We ran r2SCAN on the (210) facet of Co3Si in I-4 and found that its surface energy per unit area is 2.11 J m-2.
When the (-111) facet of TiHfLa3LiO9 in P1 is calculated with r2SCAN, the surface energy per unit area is 1.25 J m-2.
When the (311) facet of Ti2InSe4 in Fd-3m is calculated with r2SCAN, the surface energy per unit area is 0.41 J m-2.
When the (10-14) facet of VGaSc2N2 in P63/mmc is calculated with r2SCAN, the surface energy per unit area is 1.61 J m-2.
When the (101) facet of Lu2BaS4 in Pnma is calculated with r2SCAN, the surface energy per unit area is 0.79 J m-2.
We ran r2SCAN on the (0001) facet of RbAgNO3F in P-6m2 (remark: perhaps lowered by a distortion) and found that its surface energy per unit area is 0.28 J m-2.
When the (102) facet of Zn2PtSc in Pmmn is calculated with r2SCAN (remark: perhaps lowered by a distortion), the surface energy per unit area is 1.38 J m-2.
When the (100) surface of BeSc2SiN4 in P21 is calculated with r2SCAN, the surface energy per unit area is 1.56 J m-2.
When the (02-21) facet of Be5B12 in R3m is calculated with r2SCAN, the surface energy per unit area is 1.82 J m-2.
We ran r2SCAN on the (01-13) surface of SrYMgZr2N5 in P3m1 (remark: may be polar) and found that its surface energy per unit area is 1.07 J m-2.
We ran r2SCAN+rVV10 on the (011) facet of TiBaCs2Se5 in Pnma and found that its surface energy per unit area is 0.19 J m-2.
When the (10-10) facet of TcTi2Mn3O9 in P3c1 is calculated with r2SCAN+U, the surface energy per unit area is 1.37 J m-2.
When the (11-20) facet of AlFe3Nb2 in P63/mmc is calculated with r2SCAN, the surface energy per unit area is 2.49 J m-2.
We ran r2SCAN on the (31-1) surface of RbTlBiF6 in P21/c (remark: perhaps lowered by a distortion) and found that its surface energy per unit area is 0.23 J m-2.
We ran r2SCAN on the (21-31) facet of ε-Fe2N in P-31m and found that its surface energy per unit area is 1.31 J m-2.
When the (10-10) surface of Cr2Mn3H5 in P-3m1 is calculated with r2SCAN, the surface energy per unit area is 1.32 J m-2.
We ran r2SCAN on the (10-17) facet of Ni3BeO4 in R3m (remark: may be polar) and found that its surface energy per unit area is 0.95 J m-2.
We ran r2SCAN+rVV10 on the (01-11) facet of Mg2BaSb2 in P-3m1 and found that its surface energy per unit area is 0.50 J m-2.
We ran r2SCAN+rVV10 on the (01-18) facet of SnPbSe2 in R-3m and found that its surface energy per unit area is 0.41 J m-2.
When the (201) facet of Cr16NiBeCd6S32 in Cm is calculated with r2SCAN (remark: may be polar), the surface energy per unit area is 1.00 J m-2.
When the (110) facet of MoCo3N4 in P-43m is calculated with r2SCAN, the surface energy per unit area is 1.62 J m-2.
When the (213) facet of Mg2SiO4 in I4/mmm is calculated with r2SCAN (remark: perhaps lowered by a distortion), the surface energy per unit area is 0.49 J m-2.
We ran r2SCAN on the (112) facet of BeNa2SiO4 in I-4 and found that its surface energy per unit area is 0.88 J m-2.
We ran PBEsol on the (010) facet of RuCo4La in Cmmm and found that its surface energy per unit area is 1.83 J m-2.
We ran r2SCAN on the (11-1) facet of MoNaSi2O6 in C2/c and found that its surface energy per unit area is 1.17 J m-2.
We ran r2SCAN on the (11-28) facet of AgNaF2 in P63/mmc and found that its surface energy per unit area is 0.53 J m-2.
We ran PBEsol on the (100) surface of NiPd2Cu in P4/mmm and found that its surface energy per unit area is 2.01 J m-2.
We ran r2SCAN on the (102) facet of CoYC in P42/mmc and found that its surface energy per unit area is 1.88 J m-2.
When the (20-1) surface of Co2RuBe3 in C2/m is calculated with r2SCAN, the surface energy per unit area is 2.49 J m-2.
When the (100) surface of LuReN3 in Pnma is calculated with r2SCAN, the surface energy per unit area is 1.37 J m-2.
We ran r2SCAN on the (112) facet of AgPt4Mn in P4/mmm and found that its surface energy per unit area is 1.67 J m-2.
When the (111) facet of CaSrGe2O6 in Pmn21 is calculated with r2SCAN, the surface energy per unit area is 1.05 J m-2.